Computed values

crystal  symmetry  method  energy of mixing ΔE_mix (reference states: Ga4P3As and Al4P3As, both in space group Amm2) [meV/atom]
Al3GaP3As  Amm2  LDA  -2.765